Within r2SCAN ΔSCF, Re on Mo's site in 2H-MoS2 [P63/mmc] (2H polytype, at the measured lattice, charge +1, atom: Mo with 6 S at 2.40 Å, 3.2 Å from the defect) (remark: such values missed their lab check, which had only other elements) is found to have a core-level Mo 3d binding-energy shift (relative to the perfect crystal) of 0.48 eV, an initial-state part of the Mo 3d shift (relative to the perfect crystal) of 0.48 eV and a final-state (screening) part of the Mo 3d shift (relative to the perfect crystal) of 0.00 eV.